Simulation summary

Formula, Symmetry, Case, Functional, Remark, Substitution energy [eV]
SiSn, P3m1, "As substituting for Sn (site 4 of 6), 1 in 18", DFT-PBEsol, -, 0.39
perovskite potassium magnesium fluoride, "Pm-3m, cubic", "Sb incorporated on the Mg sublattice, sublattice concentration 1/7", DFT-r2SCAN, doubtful: it includes the strain energy of another functional's geometry, 8.45